1. IrPtAg<sub>2</sub>Al<sub>4</sub> (P4mm, No. 99): vdW-DF-cx (remark: doubtful: it includes the strain energy of another functional's geometry) formation energy -0.45 eV per atom
2. TaHf<sub>2</sub>Se<sub>6</sub> (C2/m, No. 12): r2SCAN meta-GGA density of states within about 0.2 eV of the Fermi level 0.309 states/eV per atom
3. In<sub>5</sub>PAs<sub>3</sub>Sb (Imm2, No. 44): PET-OMAD-S (machine-learned potential) volume 28.8 Å³ per atom
4. AlHf2NbO8 (I-4m2), -2.4% biaxial strain in the (001) plane: GGA-PBEsol volume 11.7 Å³ per atom